At the GFN1-xTB (tight binding) level, SnSiGe2 [P3m1] (+3% biaxial strain in the (0001) plane) shows an energy relative to the unstrained structure of 16.52 meV atom⁻¹ and a half-trace of the in-plane stress tensor (compression negative) of 3.290 GPa.